At the r2SCAN, for the best-conducting or the mean polarisation level, tetragonal CoFeScSi2 (I-4m2) (remark: above a zero of ε1 at 1.77 eV that is too damped to count) shows an Epl of the lowest plasmon mode (best-conducting or average polarization) of 18.99 eV.
According to r2SCAN, for the best-conducting or the mean polarisation, hexagonal Ga3ZnCa2 (P6/mmm) has an Epl of the lowest plasmon mode (best-conducting or average polarization) of 13.04 eV.
At the r2SCAN, for the best-conducting or the mean polarisation level, ZnAl (P4/mmm) shows an Epl of the lowest plasmon mode (best-conducting or average polarization) of 14.54 eV.
At the r2SCAN, for the best-conducting or the mean polarisation level, cubic CuS (F-43m) (wavelength: 1240, thickness: 200) shows an Epl of the lowest plasmon mode (best-conducting or average polarization) of 2.50 eV.